With r2SCAN, we obtain for MnMoGe [I4/mmm] a density of states at the Fermi energy of 0.49 per eV per atom.
Calculations on RhTcNaP2 [I-4m2] with r2SCAN yield a density of states at the Fermi energy of 0.54 per eV per atom.
Calculations on ReNbSi [P-62m] with r2SCAN yield a density of states at the Fermi energy of 0.70 per eV per atom.
With r2SCAN, we obtain for Ag2PdCa8 [Cm] a density of states at the Fermi energy of 0.70 per eV per atom.
With r2SCAN, we obtain for Pt8Ca3Sr [R3m] a density of states at the Fermi energy of 0.65 per eV per atom.
Calculations on Pd2Rh2Ca3As4 [P-3m1] with r2SCAN yield a density of states at the Fermi energy of 0.51 per eV per atom.
Calculations on Ho3Ir3Ga8 [Immm] with r2SCAN yield a density of states at the Fermi energy of 0.43 per eV per atom.
Calculations on Ca4Mg3Au [P4/mmm] with r2SCAN yield a density of states at the Fermi energy of 0.76 per eV per atom.
Calculations on Fe2Li3O6 [C2/m] with r²SCAN+U yield a density of states at the Fermi energy of 0.054 per eV per atom.
With r2SCAN, we obtain for YRu2RhB [P4/mmm] a density of states at the Fermi energy of 0.56 per eV per atom.
Calculations on Au6Zn2In [C2/m] with r2SCAN yield a density of states at the Fermi energy of 0.28 per eV per atom.
Calculations on SnFe4Hf [F-43m] with r2SCAN yield a density of states at the Fermi energy of 1.14 per eV per atom.
With r2SCAN, we obtain for Ga3IrTa2 [P63/mmc] a density of states at the Fermi energy of 0.42 per eV per atom.
Calculations on PaCeCa2P4 [P2/m] with r2SCAN yield a density of states at the Fermi energy of 0.39 per eV per atom.
Calculations on Zn2Rh5Zr [I4/mmm] with r2SCAN yield a density of states at the Fermi energy of 0.48 per eV per atom.
Calculations on Ga2IrNi3 [P2/m] with r2SCAN yield a density of states at the Fermi energy of 0.65 per eV per atom.